Calculated properties

According to scalar-relativistic CCSD(T), an isolated pair of neutral Ba atoms (lowest electronic state found, relative to the separate atoms) (remark: not checked against measurements) has an interatomic potential at 2.8 Å of 1.590 eV.
At the scalar-relativistic MP2 level, the isolated neutral Br–Pb diatomic system (lowest state found, referenced to the free atoms) (remark: not checked against measurements; lacks spin-orbit coupling, which matters here) shows an interatomic potential at 1.8 Å of 6.775 eV, an interatomic potential at 2 Å of 0.690 eV, an interatomic potential at 2.2 Å of -2.045 eV and an interatomic potential at 2.4 Å of -3.111 eV.
At the scalar-relativistic PBE0 level, an isolated pair of neutral H and Cd atoms (lowest electronic state found, relative to the separate atoms) (remark: not checked against measurements) shows an interatomic potential at 0.05 Å of 9011.4 eV, an interatomic potential at 0.07 Å of 5628.5 eV, an interatomic potential at 0.1 Å of 3274.2 eV, an interatomic potential at 0.125 Å of 2262.1 eV, an interatomic potential at 0.15 Å of 1643.7 eV and an interatomic potential at 0.2 Å of 971.8 eV.
According to scalar-relativistic MP2, an isolated neutral Ga–Ga atom pair (lowest state found, referenced to the free atoms) (remark: not checked against measurements) has an interatomic potential at 1.3 Å of 24.65 eV, an interatomic potential at 1.4 Å of 15.59 eV, an interatomic potential at 1.5 Å of 9.674 eV, an interatomic potential at 1.6 Å of 5.759 eV, an interatomic potential at 1.8 Å of 1.412 eV and an interatomic potential at 2 Å of -0.464 eV.
According to scalar-relativistic CCSD(T), the isolated neutral B–I diatomic system (lowest state found, referenced to the free atoms) (remark: not checked against measurements; the basis may hold a barely bound electron too tightly) has an interatomic potential at 0.15 Å of 8755.3 eV.
According to scalar-relativistic LDA, the isolated neutral Rh–Os diatomic system (lowest state found, referenced to the free atoms) (remark: not checked against measurements; lacks spin-orbit coupling, which matters here) has an interatomic potential at 1.1 Å of 139.2 eV, an interatomic potential at 1.2 Å of 81.57 eV, an interatomic potential at 1.3 Å of 46.29 eV, an interatomic potential at 1.4 Å of 24.78 eV, an interatomic potential at 1.5 Å of 11.79 eV and an interatomic potential at 1.6 Å of 4.094 eV.
According to scalar-relativistic ωB97M-V, an isolated pair of neutral Be and Ga atoms (lowest electronic state found, relative to the separate atoms) (remark: not checked against measurements) has an interatomic potential at 0.8 Å of 59.97 eV, an interatomic potential at 0.9 Å of 39.29 eV, an interatomic potential at 1 Å of 26.71 eV, an interatomic potential at 1.1 Å of 18.52 eV, an interatomic potential at 1.2 Å of 12.90 eV and an interatomic potential at 1.3 Å of 8.937 eV.
According to scalar-relativistic PBE0, the isolated neutral H–Pb diatomic system (lowest state found, referenced to the free atoms) (remark: not checked against measurements; lacks spin-orbit coupling, which matters here) has an interatomic potential at 0.45 Å of 199.5 eV, an interatomic potential at 0.5 Å of 147.1 eV, an interatomic potential at 0.6 Å of 83.62 eV, an interatomic potential at 0.7 Å of 49.92 eV, an interatomic potential at 0.8 Å of 30.72 eV and an interatomic potential at 0.9 Å of 18.86 eV.
According to scalar-relativistic PBE0, the isolated neutral Mg–Xe diatomic system (lowest state found, referenced to the free atoms) (remark: not checked against measurements) has an interatomic potential at 1.1 Å of 84.47 eV, an interatomic potential at 1.2 Å of 60.61 eV, an interatomic potential at 1.3 Å of 44.28 eV, an interatomic potential at 1.4 Å of 32.54 eV, an interatomic potential at 1.5 Å of 23.90 eV and an interatomic potential at 1.6 Å of 17.53 eV.
At the scalar-relativistic PBE0 level, an isolated neutral In–In atom pair (lowest state found, referenced to the free atoms) (remark: not checked against measurements) shows an interatomic potential at 2.4 Å of -0.572 eV and an interatomic potential at 2.6 Å of -1.003 eV.
According to scalar-relativistic MP2, an isolated pair of neutral Xe and Tl atoms (lowest electronic state found, relative to the separate atoms) (remark: not checked against measurements) has an interatomic potential at 1.1 Å of 250.1 eV.
At the scalar-relativistic r2SCAN level, the isolated neutral F–La diatomic system (lowest state found, referenced to the free atoms) (remark: not checked against measurements) shows an interatomic potential at 0.6 Å of 547.0 eV and an interatomic potential at 0.7 Å of 333.8 eV.
At the scalar-relativistic CCSD(T) level, an isolated pair of neutral Zr and I atoms (lowest electronic state found, relative to the separate atoms) (remark: not checked against measurements) shows an interatomic potential at 0.8 Å of 624.1 eV, an interatomic potential at 0.9 Å of 397.0 eV, an interatomic potential at 1 Å of 264.1 eV, an interatomic potential at 1.1 Å of 180.1 eV, an interatomic potential at 1.2 Å of 124.0 eV and an interatomic potential at 1.4 Å of 59.23 eV.
According to scalar-relativistic LDA, an isolated pair of neutral Mn atoms (lowest electronic state found, relative to the separate atoms) (remark: not checked against measurements) has an interatomic potential at 1.8 Å of -0.731 eV, an interatomic potential at 2 Å of -0.727 eV, an interatomic potential at 2.2 Å of -0.769 eV and an interatomic potential at 2.4 Å of -1.067 eV.
At the scalar-relativistic CCSD(T) level, the isolated neutral Mn–Ni diatomic system (lowest state found, referenced to the free atoms) (remark: not checked against measurements) shows an interatomic potential at 1.3 Å of 15.40 eV and an interatomic potential at 2 Å of -0.349 eV.
According to scalar-relativistic r2SCAN, the isolated neutral K–Co diatomic system (lowest state found, referenced to the free atoms) (remark: not checked against measurements; r2SCAN's free Co atom has a configuration that isn't the lowest in CCSD(T)) has an interatomic potential at 1.4 Å of 9.319 eV, an interatomic potential at 1.5 Å of 5.897 eV, an interatomic potential at 1.6 Å of 3.497 eV, an interatomic potential at 1.8 Å of 1.113 eV, an interatomic potential at 2 Å of 0.054 eV and an interatomic potential at 2.2 Å of -0.602 eV.
At the scalar-relativistic Hartree-Fock level, an isolated pair of neutral Sc and Tl atoms (lowest electronic state found, relative to the separate atoms) (remark: not checked against measurements) shows an interatomic potential at 0.3 Å of 9624.4 eV, an interatomic potential at 0.35 Å of 6466.8 eV, an interatomic potential at 0.4 Å of 4451.0 eV, an interatomic potential at 0.45 Å of 3148.4 eV, an interatomic potential at 0.5 Å of 2295.0 eV and an interatomic potential at 0.6 Å of 1297.7 eV.
At the scalar-relativistic MP2 level, an isolated pair of neutral Nb and Ta atoms (lowest electronic state found, relative to the separate atoms) (remark: not checked against measurements; lacks spin-orbit coupling, which matters here; less sure, as one determinant describes the pair poorly; far from CCSD(T), as second order isn't enough) shows an interatomic potential at 2 Å of -7.720 eV.
At the scalar-relativistic r2SCAN level, the isolated neutral K–Ca diatomic system (lowest state found, referenced to the free atoms) (remark: not checked against measurements) shows an interatomic potential at 0.2 Å of 7441.4 eV, an interatomic potential at 0.25 Å of 4801.6 eV, an interatomic potential at 0.3 Å of 3190.4 eV, an interatomic potential at 0.35 Å of 2187.9 eV, an interatomic potential at 0.4 Å of 1559.0 eV and an interatomic potential at 0.45 Å of 1146.1 eV.
According to scalar-relativistic r2SCAN, the isolated neutral S–Ba diatomic system (lowest state found, referenced to the free atoms) (remark: not checked against measurements) has an interatomic potential at 0.25 Å of 9224.2 eV, an interatomic potential at 0.3 Å of 6112.6 eV, an interatomic potential at 0.35 Å of 4116.6 eV, an interatomic potential at 0.4 Å of 2883.6 eV, an interatomic potential at 0.45 Å of 2096.0 eV and an interatomic potential at 0.5 Å of 1571.0 eV.
At the scalar-relativistic CCSD(T) level, the isolated neutral Ti–Ag diatomic system (lowest state found, referenced to the free atoms) (remark: not checked against measurements; less sure, as one determinant describes the pair poorly) shows an interatomic potential at 2.2 Å of -0.466 eV.
At the scalar-relativistic ωB97M-V level, an isolated pair of neutral Ca and Fe atoms (lowest electronic state found, relative to the separate atoms) (remark: not checked against measurements) shows an interatomic potential at 0.2 Å of 9805.2 eV, an interatomic potential at 0.25 Å of 6096.6 eV, an interatomic potential at 0.3 Å of 3930.2 eV, an interatomic potential at 0.35 Å of 2629.5 eV, an interatomic potential at 0.4 Å of 1833.3 eV and an interatomic potential at 0.45 Å of 1329.7 eV.
According to scalar-relativistic ωB97M-V, the isolated neutral Li–Sr diatomic system (lowest state found, referenced to the free atoms) (remark: not checked against measurements) has an interatomic potential at 0.35 Å of 734.4 eV, an interatomic potential at 0.4 Å of 538.2 eV, an interatomic potential at 0.45 Å of 398.4 eV, an interatomic potential at 0.5 Å of 299.0 eV, an interatomic potential at 0.6 Å of 177.5 eV and an interatomic potential at 0.7 Å of 113.2 eV.
According to scalar-relativistic Hartree-Fock, the isolated neutral Na–Te diatomic system (lowest state found, referenced to the free atoms) (remark: not checked against measurements) has an interatomic potential at 1.3 Å of 29.73 eV, an interatomic potential at 1.4 Å of 20.90 eV, an interatomic potential at 1.5 Å of 14.92 eV, an interatomic potential at 1.6 Å of 10.67 eV, an interatomic potential at 1.8 Å of 5.239 eV and an interatomic potential at 2 Å of 2.220 eV.
At the scalar-relativistic PBE0 level, an isolated pair of neutral C and Mg atoms (lowest electronic state found, relative to the separate atoms) (remark: not checked against measurements) shows an interatomic potential at 0.3 Å of 806.9 eV, an interatomic potential at 0.35 Å of 569.7 eV, an interatomic potential at 0.4 Å of 408.2 eV, an interatomic potential at 0.45 Å of 296.8 eV, an interatomic potential at 0.5 Å of 219.1 eV and an interatomic potential at 0.6 Å of 125.2 eV.
According to scalar-relativistic PBE0, an isolated pair of neutral Na and W atoms (lowest electronic state found, relative to the separate atoms) (remark: not checked against measurements; lacks spin-orbit coupling, which matters here) has an interatomic potential at 2.6 Å of -0.727 eV.
At the scalar-relativistic Hartree-Fock level, the isolated neutral As–Re diatomic system (lowest state found, referenced to the free atoms) (remark: not checked against measurements; lacks spin-orbit coupling, which matters here) shows an interatomic potential at 1 Å of 195.4 eV, an interatomic potential at 1.1 Å of 126.0 eV, an interatomic potential at 1.2 Å of 82.71 eV, an interatomic potential at 1.3 Å of 54.50 eV, an interatomic potential at 1.4 Å of 35.61 eV and an interatomic potential at 1.5 Å of 22.75 eV.
According to scalar-relativistic LDA, the isolated neutral Li–Ne diatomic system (lowest state found, referenced to the free atoms) (remark: not checked against measurements) has an interatomic potential at 0.6 Å of 69.62 eV, an interatomic potential at 0.7 Å of 42.65 eV, an interatomic potential at 0.8 Å of 25.53 eV, an interatomic potential at 0.9 Å of 15.14 eV, an interatomic potential at 1 Å of 8.923 eV and an interatomic potential at 1.1 Å of 5.237 eV.
At the scalar-relativistic PBE0 level, an isolated pair of neutral He and Ni atoms (lowest electronic state found, relative to the separate atoms) (remark: not checked against measurements) shows an interatomic potential at 2 Å of 0.237 eV, an interatomic potential at 2.2 Å of 0.156 eV, an interatomic potential at 2.4 Å of 0.099 eV, an interatomic potential at 2.6 Å of 0.060 eV and an interatomic potential at 2.8 Å of 0.034 eV.
At the scalar-relativistic ωB97M-V level, the isolated neutral Mo–W diatomic system (lowest state found, referenced to the free atoms) (remark: not checked against measurements; lacks spin-orbit coupling, which matters here) shows an interatomic potential at 1.1 Å of 126.9 eV, an interatomic potential at 1.2 Å of 74.21 eV, an interatomic potential at 1.3 Å of 42.05 eV, an interatomic potential at 1.4 Å of 22.40 eV, an interatomic potential at 1.5 Å of 10.61 eV and an interatomic potential at 1.6 Å of 3.800 eV.
According to scalar-relativistic MP2, the isolated neutral Li–Bi diatomic system (lowest state found, referenced to the free atoms) (remark: not checked against measurements; lacks spin-orbit coupling, which matters here) has an interatomic potential at 1.3 Å of 13.65 eV, an interatomic potential at 1.4 Å of 9.622 eV, an interatomic potential at 1.5 Å of 6.880 eV, an interatomic potential at 1.6 Å of 4.940 eV, an interatomic potential at 1.8 Å of 2.035 eV and an interatomic potential at 2 Å of 0.411 eV.
At the scalar-relativistic PBE0 level, the isolated neutral Cl–I diatomic system (lowest state found, referenced to the free atoms) (remark: not checked against measurements) shows an interatomic potential at 1.2 Å of 75.05 eV, an interatomic potential at 1.3 Å of 49.37 eV, an interatomic potential at 1.4 Å of 31.58 eV, an interatomic potential at 1.5 Å of 19.47 eV, an interatomic potential at 1.6 Å of 11.34 eV and an interatomic potential at 1.8 Å of 2.458 eV.